DFT results

La2YMg6 [P6/mmm]
functional: DFT (r2SCAN)
ħω_p (intraband, unscreened): 3.47 eV
minimum Drude plasma frequency over polarization directions: 2.76 eV
lowest plasmon excitation energy: 11.36 eV
plasmonic quality factor −ε_1/ε_2 at 633 nm: 0.65
solar absorptivity of the opaque material: 33 %
T_vis of a 10 nm film: 27 %

Mg6PdAu5 [Immm]
functional: DFT (r2SCAN)
ħω_p (intraband, unscreened): 7.92 eV
minimum Drude plasma frequency over polarization directions: 7.69 eV
plasmonic quality factor −ε_1/ε_2 at 633 nm: 1.8
solar absorptivity of the opaque material: 16 %
T_vis of a 10 nm film: 26 %
hyperbolic bandwidth: 0.00 eV

TmPtSi [Pnma]
functional: DFT (r2SCAN)
ħω_p (intraband, unscreened): 4.28 eV
minimum Drude plasma frequency over polarization directions: 3.53 eV
lowest plasmon excitation energy: 17.06 eV
solar absorptivity of the opaque material: 48 %
T_vis of a 10 nm film: 34 %
hyperbolic bandwidth: 0.00 eV

β1-Mg3In
functional: DFT (r2SCAN)
ħω_p (intraband, unscreened): 6.05 eV
lowest plasmon excitation energy: 11.53 eV
plasmonic quality factor −ε_1/ε_2 at 633 nm: 1.3
solar absorptivity of the opaque material: 16 %
T_vis of a 10 nm film: 16 %
hyperbolic bandwidth: 0.00 eV

Au3In2Bi [Cmcm]
functional: DFT (r2SCAN)
ħω_p (intraband, unscreened): 5.59 eV
minimum Drude plasma frequency over polarization directions: 5.27 eV
lowest plasmon excitation energy: 9.79 eV
plasmonic quality factor −ε_1/ε_2 at 633 nm: 1.1
solar absorptivity of the opaque material: 23 %
T_vis of a 10 nm film: 21 %

Y4NiAg3 [P4/mmm]
functional: DFT (r2SCAN)
ħω_p (intraband, unscreened): 5.08 eV
lowest plasmon excitation energy: 11.62 eV
plasmonic quality factor −ε_1/ε_2 at 633 nm: 0.44
solar absorptivity of the opaque material: 39 %
T_vis of a 10 nm film: 50 %
hyperbolic bandwidth: 0.00 eV

Fe4Co3 [R3m]
functional: DFT (r2SCAN)
ħω_p (intraband, unscreened): 6.60 eV
minimum Drude plasma frequency over polarization directions: 6.38 eV
lowest plasmon excitation energy: 6.97 eV
plasmonic quality factor −ε_1/ε_2 at 633 nm: 0.17
solar absorptivity of the opaque material: 36 %
T_vis of a 10 nm film: 24 %

Hf2TaRu5Si2 [P4/mbm]
functional: DFT (r2SCAN)
ħω_p (intraband, unscreened): 2.85 eV
minimum Drude plasma frequency over polarization directions: 0.56 eV
lowest plasmon excitation energy: 22.11 eV
solar absorptivity of the opaque material: 49 %
T_vis of a 10 nm film: 15 %
hyperbolic bandwidth: 0.52 eV

LaRuIrSi2 [I-4m2]
functional: DFT (r2SCAN)
ħω_p (intraband, unscreened): 4.26 eV
minimum Drude plasma frequency over polarization directions: 3.37 eV
lowest plasmon excitation energy: 15.50 eV
solar absorptivity of the opaque material: 50 %
T_vis of a 10 nm film: 30 %
hyperbolic bandwidth: 0.00 eV

Fe2Ir [Cmcm]
functional: DFT (r2SCAN)
ħω_p (intraband, unscreened): 5.33 eV
minimum Drude plasma frequency over polarization directions: 5.05 eV
lowest plasmon excitation energy: 22.95 eV
solar absorptivity of the opaque material: 41 %
T_vis of a 10 nm film: 22 %
hyperbolic bandwidth: 0.00 eV

VCuZnAl [P4mm]
functional: DFT (r2SCAN)
ħω_p (intraband, unscreened): 3.91 eV
minimum Drude plasma frequency over polarization directions: 3.33 eV
lowest plasmon excitation energy: 16.42 eV
solar absorptivity of the opaque material: 41 %
T_vis of a 10 nm film: 17 %
hyperbolic bandwidth: 0.00 eV

ScMnAl5 [P4/mmm]
functional: DFT (r2SCAN)
ħω_p (intraband, unscreened): 3.50 eV
minimum Drude plasma frequency over polarization directions: 3.35 eV
lowest plasmon excitation energy: 16.01 eV
plasmonic quality factor −ε_1/ε_2 at 633 nm: 0.06
solar absorptivity of the opaque material: 41 %
T_vis of a 10 nm film: 22 %